DFT results

crystal, space group, case, theory, result
SnZrSe4, -, "freestanding sheet, strained +2.4% along both in-plane axes", PW91, electronic density of states near the Fermi level (within about 0.2 eV) 0.205 states/eV per atom
divanadium nitride, "P-3m1, No. 164", with the lattice vectors of Ta2N, DFT-PBE, electronic density of states near the Fermi level (within about 0.2 eV) 0.697 states/eV per atom; average band velocity magnitude at E_F 2.754 10⁵ m/s